amorphous SiO₂ slab terminated with OH at an areal density of 4.1 nm⁻², etch step (*O)3Si(OH) + H2O(g) + NH3(g) → (*O)2Si(OH)2 + *OH + NH3(g) (H2O breaking the Si-O back bond, with NH3 as the proton's relay), surface Si with pre-reaction bonds to O of 1.59, 1.62, 1.64 and 1.65 Å, of which the 1.62 Å one breaks, lateral cell area 1.45 nm² / r2SCAN+rVV10 (remark: one patch of a glass that a learned potential made; one site of one small amorphous model; the surface is metastable, as it has a lower form) / zero-point correction to the co-adsorption energy of both molecules before reaction 0.18 eV / zero-point correction to the reaction energy (from the separated reactants to the separated products) 0.10 eV